Calculations on Ce at a substitutional site (Ce_C) in diamond (C) (defect charge of +2) with PBEsol (remark: from a small supercell, whose images affect the defect strongly) yield an on-site force constant of Ce (softest direction) of 30.2 eV/Å², an on-site force constant of Ce (intermediate direction) of 30.2 eV/Å² and an on-site force constant of Ce (stiffest direction) of 72.9 eV/Å².